- platinum (111) (Fm-3m)/tantalum pentoxide (100) (C2/c) interface: r²SCAN+rVV10 (remark: this method failed a lab check: work of separation) interface separation energy 1.23 J/m²
- cobalt monogermanide (100) (C2/m)/ZnO2H2 (001) (P212121) interface: r²SCAN+rVV10 (remark: this method failed a lab check: work of separation) interface separation energy 1.19 J/m²
- YZn (110) (Pm-3m)/zirconium tritelluride (001) (P21/m) interface: r²SCAN+rVV10 interface separation energy 1.61 J/m², closest atomic contact across the interface 3.05 Å, contact potential difference Φ(YZn) − Φ(ZrTe3) -1.27 eV
- Fm-3m Pt(111) on Immm Ti3B4(001): r²SCAN+rVV10 interface separation energy 4.95 J/m², closest atomic contact across the interface 2.35 Å, contact potential difference Φ(Pt) − Φ(Ti3B4) 2.05 eV